r2SCAN gives the IrPtSi2(010) surface (P2_1/m) (slab thickness = 8.9 Å) a work function of 4.91 eV.
rev-vdW-DF2 gives an ultrathin sheet of MoNbS6W (Cm) (number of layers: 2) a density of states within about 0.2 eV of the Fermi level of 0.357 states/eV per atom.
PW91 gives an ultrathin sheet of Br6NiSn (R3) (number of layers: 2) an electron affinity of 5.23 eV.
EAM (force field) gives the (001) surface of Au3Ag2 (Immm) (7.2 Å film) a surface energy of 0.90 J/m2.
PBE gives the (010) surface of TaNbW2O8 (Cmmm) (7.0 Å film) (remark: doubtful: it includes the strain energy of another functional's geometry) a surface energy of 0.96 J/m2.
r2SCAN+rVV10 gives a neutral S-on-Sn antisite (site 3 of 5) in CdSn5S6 (Pm) (24-atom cell) a mean outward shift of the defect site's first shell of neighbours of 0.246 Å and a largest shift of a host atom of 0.489 Å.
MACE-MPA-0 (machine-learned potential) gives AsBInP (I2_12_12_1) a bulk modulus of 67 GPa.
GFN1-xTB (tight binding) gives Sb_Si in Ge7Si (Pmn2_1) (site fraction 1/4) a calculated gap between filled and empty levels of 0.000 eV.
PBE predicts that CdHg2S3SnTe (I4/mmm) has a volume of 24.5 Å³/atom.
PBE+D3(BJ) predicts that the AlAs2Ga2Sb(100) surface (I-4m2) (slab thickness = 8.4 Å) has an electron affinity of 3.98 eV.
PBEsol predicts that the (001) surface of Cr3S4 (C2/m) (10.4 Å film) (remark: not the ground state) has a work function of 5.03 eV.
PBE+D3(BJ) predicts that an ultrathin sheet of MoNbSe4 (Cm) (1L) has a formation energy of -0.64 eV/atom.